DFT results

Task: estimate the r²SCAN on r²SCAN+rVV10 geometries result for a surface Ni atom (bonded to H and 4 Si, and to Si of the adsorbate; 0.1 Å above the adsorbate-free surface's top heavy atom) beside reacted SiH3Cl (split into SiH3 (on Ni and Si) and Cl (on Si)) on clean NiSi(010) (Pnma setting, b the shortest axis) (adsorbed at an areal density of 0.89/nm²) (remark: the thin slab distorts; the surface is metastable, as it has a lower form; other products may be lower).
Answer: ground-state Bader charge of Ni -0.40 e and Ni Bader charge (core-hole state, incl. hole charge) -0.02 e